Calculated properties

At the r2SCAN+rVV10 level, OSSn (space group C2/c) shows a computed bandgap energy of 0.06 eV.